Within DFT-PBE, ReMoSTe3 [P3m1] is found to have a density of states within about 0.2 eV of the Fermi level of 0.721 states/eV per atom.
CdHg2S3 [P3m1] was studied in DFT-PBE, where its density equals 6.317 g/cm³, its mean distance to the nearest neighbour equals 2.586 Å, its lattice constant a equals 4.230 Å, its lattice constant c equals 10.34 Å and its mean distance from the S site to its 4 nearest neighbours equals 2.589 Å.
Pb6SnSe7 [I4/mmm] (uniaxial ε_[001] = +2%, ε_⊥ = 0) was studied in MACE-MPA-0 (machine-learned potential), where its energy relative to the unstrained cell equals 3.390 meV/atom and its uniaxial stress, positive in tension equals 1.740 GPa.
Within rev-vdW-DF2, Hf2MoS3Te3 [Cm] is found to have a density of states within about 0.2 eV of the Fermi level of 0.588 states/eV per atom.
GeC2O6 [C222] was studied in MACE-MPA-0 (machine-learned potential), where its volume equals 10.8 Å³/atom.
Within DFT-PBEsol, AuScO2 [P63/mmc] (remark: doubtful) is found to have a mean distance to the nearest neighbour of 2.053 Å and a shortest distance from O to its first shell of neighbours of 2.036 Å.
TaNi2 [I4/mmm] was studied in DFT-PBEsol, where its computed band gap equals 0.00 eV.
Within RPBE, TaW [Cmmm] is found to have a density of states within about 0.2 eV of the Fermi level of 0.719 states/eV per atom and a mean Fermi velocity of 6.553 10⁵ m/s.
GeBi2Te4 [R-3m] was studied in DFT (LDA), where its computed smallest direct gap equals 0.486 eV. In the lab, GeBi2Te4 (R-3m) shows a band gap of 0.19 eV (trigonal).
CdZn3O4 [P-43m] was studied in DFT-PBEsol (remark: doubtful: the gap is so narrow that the bands may be inverted), where its hole mass (harmonic mean over directions) equals 0.163 m_e.
Within DFT-PBE, Si4GeC3 [P-43m] (remark: doubtful) is found to have a density of states within about 0.2 eV of the Fermi level of 0.114 states/eV per atom.
TaWAl4 [Cmmm] (on the lattice of TaWSi4) was studied in RPBE, where its computed band gap equals 0.00 eV.
SiSn [Pm-3m] was studied in LAK (remark: doubtful: it includes the strain energy of another functional's geometry), where its energy relative to the P2/c structure equals 321.0 meV/atom.
Within DFT-PBEsol, Cu4TiS4 [I-42m] (under 5 GPa) is found to have a computed smallest direct gap of 1.730 eV.
HgMg2SeTe2 [P3m1] was studied in DFT-PBEsol, where its hole mass (harmonic mean over directions) equals 0.134 m_e.
Within MACE-MPA-0 (machine-learned potential), Fe7Co [Im-3m] is found to have a volume of 11.8 Å³/atom.